triclinic SeS2 in P1 by r2SCAN + spin-orbit coupling -> energy separation of the spin-split valence bands 41 meV, linear-in-k valence-band spin-splitting parameter 0.21 eV Å, energy separation of the spin-split conduction bands 0.00 meV, k-linear conduction-band spin-splitting coefficient 0.11 eV Å